compound; theory; remark; calculated Tauc gap energy ET [eV]; refractive index (633 nm)
amorphous Hf58Y30Al12 oxynitride with 43% N; r2SCAN with HSE06's shift; a learned potential made the glass; 3.52; 2.304